Task: estimate the r2SCAN meta-GGA result for Sc4Rh5Zn (space group P4/mmm) (remark: metallic, and in good metals electrons carry most of the heat).
Answer: ratio of bulk to shear moduli (K/G) 2.25, longitudinal sound velocity vL 5.61 km s⁻¹, shear-wave speed cs 2.96 km s⁻¹, average sound speed v_avg 3.31 km s⁻¹, TD 393 K and minimum phonon thermal conductivity 1.0 W/m·K

Task: estimate the HSE06 hybrid DFT result for C15H6BrNO3 (space group P-1).
Answer: calculated band gap 2.23 eV

Q: What does r2SCAN meta-GGA give for Zr6AgAu (space group Pm-3)?
A: The wavelength at the reflectance minimum is 450 nm and the minimum reflectance of the dip is 58 %.

Task: estimate the r²SCAN+rVV10 result for TlGdS2 (space group R-3m).
Answer: electron effective mass in the ab plane 1.6 m0 and me*[001] 1.0 m0

Q: What does r2SCAN meta-GGA give for Cu4AgIn (space group F-43m) (remark: metallic, and in good metals electrons carry most of the heat)?
A: The Wiedemann–Franz estimate of κe at T = 300 K is 92 W/m·K, the ratio of bulk to shear moduli (K/G) is 3.71, the longitudinal sound velocity vL is 4.24 km s⁻¹, the shear-wave speed cs is 1.89 km s⁻¹, the average sound speed v_avg is 2.13 km s⁻¹, the TD is 263 K and the minimum phonon thermal conductivity is 0.77 W/m·K.

Q: What does r2SCAN meta-GGA give for Zr6InBi (space group Amm2)?
A: The per-atom electron population of the occupied Zr(4d) states is 3.1, the EF-referenced center of mass of the occupied Zr 4d partial DOS is -1.28 eV, the per-atom electron population of the occupied In(5s) states is 1.1, the EF-referenced center of mass of the occupied In 5s partial DOS is -6.08 eV, the per-atom electron population of the occupied In(5p) states is 2.5 and the EF-referenced center of mass of the occupied In 5p partial DOS is -2.11 eV.

Task: estimate the r2SCAN meta-GGA result for FeNi (space group Pmmn).
Answer: unscreened free-electron (Drude) plasma energy 6.46 eV, unscreened plasma energy (minimum over polarisation directions) 5.73 eV, energy of the lowest plasmon mode 12.55 eV, −ε1/ε2 at 633 nm 0.22, solar absorptance of an opaque sample 34 % and luminous transmittance T_lum for a 10 nm thin film 19 %

Task: estimate the r²SCAN+rVV10 result for Cs3NbTe2S2 (space group Fmm2).
Answer: G 4.9 GPa, Young's modulus of elasticity 13.2 GPa, Poisson's ratio 0.35, ρ 3.98 g/cm³, bulk modulus 14.4 GPa and Ranganathan–Ostoja-Starzewski anisotropy index 7.2

Task: estimate the r²SCAN+rVV10 result for La2YIn3Te6 (space group C2/m).
Answer: density-of-states mass of conduction electrons 1.9 m0, CB effective density of states at 300 K 6.6e+19 cm⁻³, ΔE to next CB 0.16 eV, hole eff. mass 0.21 m0, mh* (DOS) 0.20 m0 and NV (300 K) 2.3e+18 cm⁻³

Q: What does r2SCAN meta-GGA give for ordered Ba0.5Sr0.5V2N4 (space group P-31m)?
A: The elastic constant C11 is 188 GPa, the elastic constant C12 is 80.2 GPa, the elastic constant C13 is 53.4 GPa, the elastic constant C33 is 128 GPa, the elastic constant C44 is 40.9 GPa and the elastic constant C15 is -7.6 GPa.

Q: What does r2SCAN meta-GGA give for Ni2PdPt (space group P4/mmm)?
A: The mean interband ε″ (800–2500 nm) is 39.

Task: estimate the r2SCAN meta-GGA result for Ag2S (space group P4/nmm).
Answer: Ag-site Vzz -16.3 ×10²¹ V/m², ηQ(Ag) 0.04, S-site Vzz -1.41 ×10²¹ V/m², ηQ(S) 0.00, magnitude of CQ(S) 2.37 MHz and highest nuclear quadrupole resonance frequency of sulfur 1.19 MHz